Relaxed structures from a DFT study of the aqueous oxidation of the Ge-Si bond of GeH2(OH)-SiH3 (a cluster model of SiGe) by H2O2 with HF; 3 further explicit waters, its parts already together, multistep oxidation

They can include metastable forms and fragments. Learned potentials proposed many of the starting structures.

The reactants' complex (1 F, 1 Ge, 15 H, 6 O and 1 Si atoms, singlet), relaxed in B3LYP-D4 in a continuum of water:
24
pbc="F F F"
O -0.627 0.146 0.571
Ge -2.286 0.853 0.965
Si -3.601 0.151 -0.902
O 1.445 -2.291 0.49
O 0.014 -2.469 0.522
F 1.7 -1.593 -2.058
O 0.763 0.539 -1.678
O 1.874 0.177 1.732
O 2.664 1.854 -0.301
H 0.089 0.391 1.198
H -2.701 0.255 2.322
H -2.086 2.376 1.089
H -3.601 -1.332 -0.972
H -3.016 0.705 -2.148
H -4.993 0.642 -0.745
H 1.62 -2.114 -0.472
H 1.501 1.088 -1.288
H -0.32 -1.528 0.548
H 1.263 -0.597 -1.908
H 0.141 0.412 -0.906
H 2.21 0.119 2.64
H 1.849 -0.747 1.389
H 3.575 1.677 -0.582
H 2.522 1.287 0.495

The products' complex (1 F, 1 Ge, 15 H, 6 O and 1 Si atoms, singlet), relaxed in B3LYP-D4 in a continuum of water:
24
pbc="F F F"
O 0.781 -1.814 -0.301
Ge -0.754 -1.693 -1.23
Si -0.873 1.292 -2.331
O -1.182 0.073 -1.254
O 0.172 0.955 2.417
F 1.748 1.949 0.955
O 2.43 0.209 -1
O -2.196 0.992 1.146
O 0.784 -1.652 2.398
H 0.752 -1.782 1.414
H -1.823 -2.396 -0.4
H -0.539 -2.115 -2.686
H -0.167 2.391 -1.632
H -0.038 0.786 -3.448
H -2.158 1.803 -2.867
H -1.921 0.606 0.283
H 1.027 1.499 1.615
H 2.232 0.873 -0.3
H 1.446 -1.131 -0.59
H 3.38 0.034 -0.922
H -2.844 0.369 1.509
H -0.73 0.988 1.993
H 0.391 -0.019 2.48
H 0.081 -2.216 2.754

An intermediate (1 F, 1 Ge, 15 H, 6 O and 1 Si atoms, singlet), relaxed in B3LYP-D4 in a continuum of water:
24
pbc="F F F"
O 0.935 -1.641 1.668
Ge 1.43 -2.495 -0.107
Si 0.733 -0.596 -1.907
O -0.872 2.072 0.763
O -1.994 1.177 0.706
F 0.24 0.678 -2.991
O -1.672 -1.354 1.859
O 1.498 0.926 1.64
O -0.682 2.91 -1.734
H 1.216 -0.671 1.68
H 2.869 -2.915 0.389
H 0.642 -3.819 0.228
H -0.577 -0.697 -1.23
H 1.072 -1.564 -2.973
H 1.819 0.188 -1.278
H -0.807 2.397 -0.189
H -2.709 1.699 1.114
H -0.069 -1.6 1.763
H -1.797 -0.462 1.461
H -2.141 -1.961 1.265
H 0.656 1.319 1.308
H 2.144 1.097 0.936
H -1.544 3.167 -2.097
H -0.391 2.144 -2.277

An intermediate (1 F, 1 Ge, 15 H, 6 O and 1 Si atoms, singlet), relaxed in B3LYP-D4 in a continuum of water:
24
pbc="F F F"
O 0.117 0.263 -1.979
Ge -0.559 2.231 -1.867
Si 0.277 -2.946 0.549
O 1.192 1.596 1.437
O 0.924 2.959 1.055
F 1.35 -4.116 1.035
O -1.352 0.702 1.8
O 2.429 0.357 -0.696
O -1.28 -1.148 -0.197
H 1.03 0.23 -1.562
H -2.063 1.721 -2.022
H -0.34 2.429 -3.436
H 0.353 -3.041 -0.92
H -0.987 -3.408 1.151
H 0.852 -1.725 1.141
H 0.286 1.236 1.634
H -1.569 0.368 2.686
H 0.531 2.865 0.139
H -1.972 1.434 1.647
H -2.163 -1.455 -0.457
H 2.049 0.762 0.121
H 2.764 -0.51 -0.419
H -1.419 -0.501 0.539
H -0.45 -0.301 -1.379
